Q: What does PET-MAD-S 1.6 (machine-learned potential) give for RbK2Bi in P-6m2?
A: The elastic constant C44 is 5.82 GPa, the Poisson's ratio (Hill average) is 0.242, the longitudinal speed of sound in a polycrystal is 2.486 km/s, the transverse speed of sound in a polycrystal is 1.451 km/s and the elastic Debye temperature is 132.5 K.

Task: estimate the PET-OMat-S (machine-learned potential) result for TaMoSi in P-62m.
Answer: elastic constant C44 140.2 GPa, Poisson's ratio (Hill average) 0.266, longitudinal speed of sound in a polycrystal 5.878 km/s, transverse speed of sound in a polycrystal 3.321 km/s and elastic Debye temperature 441.7 K

Q: What does r²SCAN give for KNa2Au3P2 in R-3m?
A: The elastic constant C44 is 16.79 GPa, the Poisson's ratio (Hill average) is 0.339, the longitudinal speed of sound in a polycrystal is 2.799 km/s, the transverse speed of sound in a polycrystal is 1.380 km/s and the elastic Debye temperature is 161.2 K.

Q: What does PET-OMat-S (machine-learned potential) give for Al4Ti3C6 in R-3m?
A: The elastic constant C44 is 126.3 GPa and the Poisson's ratio (Hill average) is 0.236.

Task: estimate the PET-OMat-S (machine-learned potential) result for HfWN in P3m1.
Answer: elastic constant C44 102.3 GPa, Poisson's ratio (Hill average) 0.302, longitudinal speed of sound in a polycrystal 4.988 km/s, transverse speed of sound in a polycrystal 2.659 km/s and elastic Debye temperature 369.2 K

Q: What does PET-MAD-S 1.6 (machine-learned potential) give for CsCuF3 in I4/mcm?
A: The elastic constant C44 is 28.82 GPa, the Poisson's ratio (Hill average) is 0.276, the longitudinal speed of sound in a polycrystal is 3.609 km/s, the transverse speed of sound in a polycrystal is 2.008 km/s and the elastic Debye temperature is 262.7 K.

Task: estimate the MEAM (force field) result for PdNi2 in P-3m1.
Answer: elastic constant C44 56.39 GPa, Poisson's ratio (Hill average) 0.335, longitudinal speed of sound in a polycrystal 5.308 km/s, transverse speed of sound in a polycrystal 2.643 km/s and elastic Debye temperature 380.9 K

Q: What does MACE-MPA-0 (machine-learned potential) give for potarite (PdHg) in P4/mmm?
A: The elastic constant C44 is 51.94 GPa, the Poisson's ratio (Hill average) is 0.379, the longitudinal speed of sound in a polycrystal is 3.279 km/s, the transverse speed of sound in a polycrystal is 1.449 km/s and the elastic Debye temperature is 185.7 K.